Calculated properties

Q: What does TM give for Pt2RhSc (P4/mmm, tetragonal) (constrained to the ScRhAu2 lattice)?
A: The mean density of states in a window of roughly ±0.2 eV centred on E_F is 0.928 states/eV per atom and the mean Fermi velocity ⟨v_F⟩ is 3.906 10⁵ m/s.

Q: What does DD-PBE0+SOC give for magnesium orthogermanate (Mg2GeO4) (Cmc21, orthorhombic) (constrained to the Mg2SiO4 lattice)?
A: The theoretical bandgap is 7.4 eV.
As measured, Mg2GeO4 (spinel, Fd-3m) has an optical gap of 5.1 eV (film, spectroscopic ellipsometry).